First-principles data

1. Sr10PbBi4HfO24 in P-1, no. 2: r2SCAN bulk modulus 116 GPa
2. PdAlF6 in P-1, no. 2, (1 0 -1)-oriented surface: r2SCAN surface energy 0.63 J/m²
3. NbO(PO4) in P2_12_12_1, no. 19: r2SCAN density 3.38 g/cm³, energy above competing phases -39 meV/atom, cohesive energy 6.13 eV/atom
4. Mn3In2Cl8 in R-3m, no. 166: r2SCAN+rVV10 elongation of the equilibrium shape 1, flatness of the equilibrium shape 2.14, share of the equilibrium shape on its main form of face 43 %, mean surface energy of the equilibrium shape 0.19 J/m², formation energy of a 5 nm particle -1.389 eV per atom, sphericity of the equilibrium shape 0.85
5. Y10Pt5Bi in P4/nbm, no. 125: r2SCAN volume 25.2 Å³ per atom
6. Nb3Te in Pm-3n, no. 223: r2SCAN volume 18.3 Å³ per atom
7. Ti2Co3Ni3 in P-6m2, (20-21) surface: r2SCAN surface energy 2.49 J/m²
8. Na4Pt4Al5 in I4/mmm, no. 139: r2SCAN energy of formation -0.30 eV per atom
9. Ba8Hf3Sb4O24 in Cmmm, (201) surface: r2SCAN surface energy 1.21 J/m²
10. Zn2SnSiN4 in Pc, (100) surface: r2SCAN surface energy 1.88 J/m²
11. Ni3Ga2Ge in P2_12_12_1, no. 19: r2SCAN net moment 0.00 μB per atom
12. ScZr5C6 in C2/m, no. 12: r2SCAN volume 13.0 Å³ per atom